Calculated properties

* hexagonal La2O3 [P-3m1], Co_La, charge 0, spin 2, about Cs symmetry, nucleus: Co with 4 O at 1.83 to 1.95 Å, part of the defect and with the most spin: HSE06 (remark: not checked against measurements) ⁵⁹Co NQCC 141 MHz, EFG asymmetry parameter η 0.80